CuRh2Se4 in I41/amd, I substituting for Se, 1 in 16 by DFT (PBEsol) -> mean density of states in a window of roughly ±0.4 eV centred on EF 0.420 states/eV per atom
SnAgAu2(11-20) in #187, thickness t = 8.3 Å by PBE+D3(BJ) (remark: doubtful: it includes the strain energy of another functional's geometry) -> surface energy γ 0.79 J m-2
MoSe2, sheet by DFT (PBE) -> lattice parameter a 3.320 angstrom, average nearest-neighbor distance 2.542 angstrom, distance between the outermost atomic planes 3.338 angstrom, average distance from Se to its 3 nearest neighbors 2.542 angstrom
L10 AuCu in P4/mmm, (110) surface, 8.0 Å film by DFT (PBEsol) -> average nearest-neighbor distance 2.637 angstrom, film thickness (nucleus to nucleus) 6.046 angstrom, shortest interatomic contact 2.622 angstrom